DFT results

compound  symmetry  method  remark  formation energy [eV/atom]
PtS8Zr3  #164  LDA  doubtful: it includes the strain energy of another functional's geometry  -1.40